{"formula": "cubic LiSr2CoH6", "sg": "Fm-3m, cubic", "xc": "hybrid DFT (HSE06)", "calculated minimum direct band gap [eV]": 2.17}
{"formula": "TlInCl2", "sg": "Amm2", "xc": "DFT (r2SCAN)", "r2SCAN electronic dielectric constant": 5.49}
{"formula": "YRu2As2", "sg": "I4/mmm", "xc": "r2SCAN+rVV10", "average volume per atom [Å3/atom]": 17.3}
{"formula": "monoclinic AlC2O3", "sg": "C2/m, monoclinic", "xc": "r2SCAN, of the electrons alone", "optical anisotropy Δn": 0.386, "optical refractive index": 1.742}
{"formula": "tetragonal Ca2MgCd2", "sg": "I4/mmm, tetragonal", "xc": "DFT (r2SCAN)", "hyperbolic bandwidth [eV]": 0.00, "chroma C*": 1, "lightness L*": 87, "CIE a*": 1, "CIE 1976 colour parameter b*": 1, "minimum ħω_p over polarizations [eV]": 4.66}
{"formula": "monoclinic ScTeI", "sg": "P2_1/m, monoclinic", "xc": "r2SCAN+D4", "calculated electronic band gap [eV]": 1.44}
{"formula": "Ba2BeSi3", "sg": "Imm2", "xc": "r2SCAN+rVV10", "ΔHf [eV per atom]": -0.43}
{"formula": "orthorhombic LaBC5", "sg": "Amm2, orthorhombic", "xc": "PBEsol, quasi-harmonic to first order", "average linear thermal expansion coefficient at 300 K (PBEsol) [ppm/°C]": 5.3, "average αL (PBEsol, 300–1000 K) [ppm/°C]": 6.5, "mode-averaged Grüneisen parameter at 300 K calculated with the PBEsol functional": 1.14, "thermal pressure coefficient αK_T at 300 K (PBEsol) [MPa/K]": 2.18}
{"formula": "tetragonal cuprous chloride", "sg": "I4/m, tetragonal", "observed": "CuCl (F-43m): band gap = 3.5 eV (direct)", "xc": "hybrid DFT (HSE06)", "calculated minimum direct band gap [eV]": 3.89}
{"formula": "trigonal Ca3Mg2Au2P4", "sg": "P-3m1, trigonal", "xc": "r2SCAN+rVV10", "ρ_calc [g/cm3]": 4.95, "ΔE vs. competing phases [meV atom⁻¹]": 3, "cohesive energy [eV per atom]": 3.98, "total DOS at the Fermi energy [per eV per atom]": 0.01}
{"formula": "hexagonal Ba2CaBr6", "sg": "P-62m, hexagonal", "xc": "r2SCAN+rVV10", "average volume per atom [Å3/atom]": 30.7}
{"formula": "trigonal Ba2CuSe", "sg": "P3m1, trigonal", "xc": "DFT (r2SCAN)", "average volume per atom [Å3/atom]": 36.7}
{"formula": "DyTl2In", "sg": "P4/mmm", "xc": "DFT (PBEsol)", "fully quasi-harmonic average linear thermal expansivity at 300 K using the PBEsol functional [ppm/°C]": 22.4, "PBEsol thermal expansion mode cancellation ratio −α_neg/α_pos at 300 K [%]": 0.0, "mean linear CTE mismatch vs 21 × 10⁻⁶/K at 300 K (PBEsol) [ppm/°C]": 1.5}
{"formula": "rhombohedral TlBO3", "sg": "R-3c, rhombohedral", "case": "temperature: 300", "xc": "Boltzmann equation in r2SCAN", "orientationally averaged κ_lat at 300 K from r2SCAN [W/(m·K)]": 6.49}
{"formula": "CaHgO2", "sg": "R-3m", "xc": "G₀W₀@r2SCAN (with r2SCAN's spin-orbit coupling added)", "smallest direct bandgap in single-shot GW (G₀W₀) with spin–orbit effects [eV]": 4.79, "calculated minimum direct gap minus fundamental gap from G0W0 with spin-orbit coupling [eV]": 0.48}
{"formula": "hexagonal KHgAs", "sg": "P6_3/mmc, hexagonal", "xc": "DFT (r2SCAN)", "ΔHf [eV per atom]": -0.46}
{"formula": "rhombohedral Li3Cu2In5O10", "sg": "R-3m, rhombohedral", "xc": "DFT (r2SCAN)", "r2SCAN electronic dielectric constant": 4.34}
{"formula": "Tl2ZnSe2S2", "sg": "C2", "xc": "vdW-DF-cx", "calculated electronic band gap [eV]": 0.19}
{"formula": "La4Zn3Sb8", "sg": "P-4m2", "xc": "r2SCAN+rVV10", "ρ_calc [g/cm3]": 7.01, "ΔE vs. competing phases [meV atom⁻¹]": 31, "cohesive energy [eV per atom]": 3.81, "total DOS at the Fermi energy [per eV per atom]": 0.23}
{"formula": "tetragonal BaMg2Sn2", "sg": "P4/nmm, tetragonal", "xc": "r2SCAN+rVV10", "average volume per atom [Å3/atom]": 28.9}
{"formula": "monoclinic Pr2MgCu6", "sg": "C2/m, monoclinic", "xc": "DFT (r2SCAN)", "remark": "4f moments left out", "total magnetic moment per atom [Bohr magnetons per atom]": 0.00}
{"formula": "monoclinic LiWO3(OH)·H2O", "sg": "P2_1, monoclinic", "xc": "at 0 K, r2SCAN+rVV10", "largest clamped electro-optic coefficient [pm/V]": 19.77, "clamped n³r along the optimal direction [pm/V]": 148.9, "maximum clamped EO figure of merit n³r/εr (εr in the field direction) [pm/V]": 10.26}
{"formula": "beta-uranium disilicide", "xc": "DFT (r2SCAN)", "total magnetic moment per atom [Bohr magnetons per atom]": 0.00}
{"formula": "rhombohedral Sr2MgAl3", "sg": "R-3m, rhombohedral", "xc": "DFT (r2SCAN)", "total magnetic moment per atom [Bohr magnetons per atom]": 0.00}